DFT results

At the a calculation of effective masses (r²SCAN on HSE06's structure, without spin-orbit coupling) level, yavapaiite-type BaGeO8P2 shows an energy of the lowest opposite-spin conduction state above the conduction band minimum of 0.00 eV, a CB to CB+1 separation ΔE at the CBM k-point of 1.60 eV, a minimum energy spacing between the highest and second-highest valence bands near the band edge of 0.09 eV, a hole effective mass in the lightest direction of 1.28 m_e, an effective hole mass mh* along the direction of largest mass of 20.88 m_e and an absolute VBM offset between spin channels of 0.00 eV.
At the a calculation of effective masses (r²SCAN on HSE06's structure, without spin-orbit coupling) level, trigonal Mg3S2Se (#164) shows an energy of the lowest opposite-spin conduction state above the conduction band minimum of 0.00 eV, a CB to CB+1 separation ΔE at the CBM k-point of 1.61 eV, a minimum energy spacing between the highest and second-highest valence bands near the band edge of 0.00 eV, a hole effective mass in the lightest direction of 0.73 m_e, an effective hole mass mh* along the direction of largest mass of 38.47 m_e and an absolute VBM offset between spin channels of 0.00 eV.